First-principles data

At the r2SCAN ΔSCF level, a substitutional Se impurity at the O site in quartz (SiO₂) (space group P3₂21, no. 154) (charge 0, atom: Si with 3 O at 1.61 to 1.62 Å and 1 Se at 2.21 Å, 2.2 Å from the defect) (remark: such values missed their lab check; the frozen core may make Si's shifts 10 to 20% too large) shows an EB(Si 2p) − EB(Si 2p, perfect crystal) of -0.50 eV, an initial-state term of ΔEB(Si 2p) (defective minus perfect crystal) of 0.02 eV and a ΔEB(Si 2p) due to final-state effects (vs. the pristine host) of -0.52 eV.
According to r2SCAN ΔSCF on HSE06 geometries, a Si atom (bonded to 3 O at 1.63 to 1.64 Å and 1 Si at 2.42 Å; 1.4 Å from the defect's centre; 3.9 Å into the amorphous SiO2 from the interface) at an O vacancy (charge 0; 3.1 Å into the amorphous SiO2 from the interface) in a stack of SiO₂/Si(001) (remark: atoms' shifts narrowly missed their lab check; one small model of the interface; the frozen core made Si's shifts 12% too large in test molecules; includes this model's interface dipole) has a Si 2p core-level shift relative to the mean binding energy inside defect-free Si of 3.45 eV.
At the r2SCAN ΔSCF on HSE06 geometries level, a Si atom (bonded to 1 Si at 2.33 Å and 3 Ge at 2.38 Å; 8.7 Å into the Si0.75Ge0.25 from the interface) in a stack of SiO2 on Si0.75Ge0.25(110) strained to Si (remark: atoms' shifts narrowly missed their lab check; one small model of the interface; the frozen core made Si's shifts 12% too large in test molecules) shows a silicon 2p binding energy minus its average over the interior of the Si₀.₇₅Ge₀.₂₅ of 0.02 eV.
At the r2SCAN ΔSCF level, Pd on a lattice site in Si (charge 0, atom: Si with 3 Si at 2.36 to 2.38 Å and 1 Pd at 2.37 Å, 2.4 Å from the defect) (remark: such values missed their lab check; the ground state's spin is unsure; one k-point can split like atoms by about 0.3 eV; the frozen core may make Si's shifts 10 to 20% too large; less sure, as charge may have moved towards the hole) shows an EB(Si 2p) − EB(Si 2p, perfect crystal) of 0.16 eV and a ΔEB(Si 2p) due to final-state effects (vs. the pristine host) of -0.22 eV.
According to r2SCAN ΔSCF on HSE06 geometries, a Si atom (bonded to 2 O at 1.63 to 1.65 Å and 2 Si at 2.39 to 2.50 Å; 2.7 Å from the defect's centre; 0.5 Å into the Si from the interface) at interstitial H (charge -1; 0.7 Å into the Si from the interface) in a stack of Si₄O₅N₂/Si(001) (remark: atoms' shifts narrowly missed their lab check; one small model of the interface; the frozen core made Si's shifts 12% too large in test molecules) has a defect-induced shift in the Si 2p binding energy of the same atom of -0.73 eV.
According to r2SCAN ΔSCF on HSE06 geometries, a Si atom (bonded to 4 O at 1.62 to 1.65 Å; 4.6 Å from the defect's centre; 0.6 Å into the amorphous SiO2 from the interface) at interstitial H (charge +1; 1.5 Å into the amorphous SiO2 from the interface) in a stack of monoclinic HfO2(001) on amorphous SiO2 (remark: atoms' shifts narrowly missed their lab check; one small model of the interface; the frozen core made Si's shifts 12% too large in test molecules) has a defect-induced shift in the Si 2p binding energy of the same atom of 0.23 eV.
At the HSE06 ΔSCF on r2SCAN geometries level, Ga on Si's site in zinc-blende SiGe (space group F-43m) (an ordered alloy, charge -1, atom: Si with 4 Ge at 2.39 to 2.41 Å, 3.9 Å from the defect) (remark: such values missed their lab check; one k-point can split like atoms by about 0.3 eV; the frozen core may make Si's shifts 10 to 20% too large) shows an EB(Si 2p) − EB(Si 2p, perfect crystal) of -0.30 eV.
According to PBEsol ΔSCF on r2SCAN geometries, interstitial C in 4H-SiC (4H polytype, charge -2, on the C site with 4 Si at 1.89 Å, atom: Si with 4 C at 1.70 to 1.89 Å, 1.7 Å from the defect) (remark: such values missed their lab check; the frozen core may make Si's shifts 10 to 20% too large) has a silicon 2p core-electron binding energy minus its value at the same site in the defect-free lattice of -1.88 eV and a Si 2p binding energy minus its site-averaged value in the defect-free lattice of -1.86 eV.
At the HSE06 ΔSCF level, a Si atom (bonded to 1 H at 1.50 Å and 3 Si at 2.35 to 2.37 Å; 0.9 Å into the Si from the interface) in a stack of Si3N4 on Si(111) (remark: atoms' shifts narrowly missed their lab check; one small model of the interface; the frozen core made Si's shifts 12% too large in test molecules) shows a Si 2p core-level shift with respect to the mean binding energy in the silicon interior of 0.17 eV.
According to PBEsol ΔSCF on r2SCAN geometries, a pair made of a N antisite on the O site and an O antisite on the N site in Si₂N₂O (space group Cmc2₁, no. 36) (charge -2, atom: Si with 3 N at 1.80 to 1.81 Å, 1 O at 2.27 Å and 1 Si at 2.39 Å, 1.3 Å from the defect) (remark: such values missed their lab check; the frozen core may make Si's shifts 10 to 20% too large) has an EB(Si 2p) − EB(Si 2p, perfect crystal) of -2.11 eV.
At the HSE06 ΔSCF on r2SCAN geometries level, a vacancy of N in beta-Si3N4 (space group P63/m) (charge -3, on the N site with 3 Si at 1.73 to 1.74 Å, atom: Si with 3 N at 1.84 to 1.87 Å and 1 Si at 2.44 Å, 1.5 Å from the defect) (remark: such values missed their lab check; the frozen core may make Si's shifts 10 to 20% too large) shows an EB(Si 2p) − EB(Si 2p, perfect crystal) of -3.91 eV.
According to r2SCAN ΔSCF on HSE06 geometries, a Si atom (bonded to 1 O at 1.63 Å and 3 C at 1.88 to 1.89 Å; 0.7 Å into the 4H-SiC from the interface at the Si face (0001) of 4H-SiC) in a stack of 4H-SiC with SiO₂ films on its polar faces (model 2) (remark: atoms' shifts narrowly missed their lab check; one small model of the interface; the frozen core made Si's shifts 12% too large in test molecules) has a Si 2p chemical shift from the average binding energy in the bulk-like region of the 4H-SiC of 0.66 eV.
According to HSE06 ΔSCF on r2SCAN geometries, a pair made of a substitutional Si impurity at the Hf site and interstitial O in ordered Hf₀.₅Zr₀.₅O₂ (space group Pc, no. 7) (polar orthorhombic phase, Hf and Zr in alternate (001) planes, charge -2, on the O site with 2 Hf at 2.04 to 2.13 Å and 1 Zr at 2.17 Å and the O site with 2 Zr at 2.03 to 2.16 Å and 1 Hf at 2.13 Å, atom: Si with 4 O at 1.66 to 1.70 Å, part of the defect) (remark: such values missed their lab check; the frozen core may make Si's shifts 10 to 20% too large) has a Si 2p core-level shift with respect to Si_Hf in the 0 charge state of -0.64 eV.
At the HSE06 ΔSCF level, a Si atom (bonded to 4 O at 1.60 to 1.64 Å; 3.0 Å into the amorphous SiO2 from the Si0.5Ge0.5/SiO2 interface at the channel's upper face) in a stack of HfO2/SiO2 on Si0.5Ge0.5(001) strained to Si (remark: atoms' shifts narrowly missed their lab check; one small model of the interface; the alloy is an ordered stand-in; the frozen core made Si's shifts 12% too large in test molecules; includes this model's interface dipole) shows a silicon 2p binding energy minus its average over the interior of the Si₀.₅Ge₀.₅ of 3.94 eV.
According to PBEsol ΔSCF on HSE06 geometries, a Si atom (bonded to 2 O at 1.62 to 1.65 Å and 2 Si at 2.39 to 2.40 Å; 0.3 Å into the Si0.75Ge0.25 from the Si0.75Ge0.25/SiO2 interface at the channel's lower face) in a stack of HfO₂/SiO₂ gate stack on Si₀.₇₅Ge₀.₂₅(001) biaxially strained to Si (remark: atoms' shifts narrowly missed their lab check; one small model of the interface; the alloy is an ordered stand-in; the frozen core made Si's shifts 12% too large in test molecules) has a silicon 2p binding energy minus its average over the interior of the Si₀.₇₅Ge₀.₂₅ of 1.66 eV, an initial-state (IS) term of the Si 2p core-level shift (CLS) with the mean line inside the Si₀.₇₅Ge₀.₂₅ set to zero of 0.99 eV and a final-state contribution to the Si 2p core-level shift relative to the mean line inside the Si₀.₇₅Ge₀.₂₅ of 0.67 eV.
At the HSE06 ΔSCF level, a Si atom (bonded to 1 H at 1.46 Å and 3 O at 1.61 to 1.62 Å; bonded to the added H; 2.9 Å into the amorphous SiO2 from the SiO2/HfO2 interface nearest the channel's upper face) at interstitial H (charge -1; 2.2 Å into the amorphous SiO2 from the Si/SiO2 interface at the channel's upper face) in a stack of HfO2/SiO2 on Si(001) (remark: atoms' shifts narrowly missed their lab check; one small model of the interface; includes a wider rearrangement of the stack; the frozen core made Si's shifts 12% too large in test molecules; includes this model's interface dipole) shows a Si 2p core-level shift relative to the mean binding energy inside defect-free Si of 2.99 eV.
According to r2SCAN ΔSCF, a substitutional P impurity at the Si site in zircon (ZrSiO₄) (charge +1, atom: Si with 4 O at 1.62 to 1.63 Å, 3.6 Å from the defect) (remark: such values missed their lab check; the frozen core may make Si's shifts 10 to 20% too large) has an EB(Si 2p) − EB(Si 2p, perfect crystal) of 0.25 eV, an initial-state term of ΔEB(Si 2p) (defective minus perfect crystal) of 0.25 eV and a ΔEB(Si 2p) due to final-state effects (vs. the pristine host) of 0.00 eV.
At the r2SCAN ΔSCF on HSE06 geometries level, a Si atom (bonded to 4 O at 1.61 to 1.64 Å; 1.4 Å into the amorphous SiO2 from the interface) in a stack of SiO₂/relaxed Si₀.₂₅Ge₀.₇₅(001) (remark: atoms' shifts narrowly missed their lab check; one small model of the interface; the alloy is an ordered stand-in; the frozen core made Si's shifts 12% too large in test molecules; includes this model's interface dipole) shows a silicon 2p binding energy minus its average over the interior of the Si₀.₂₅Ge₀.₇₅ of 3.52 eV.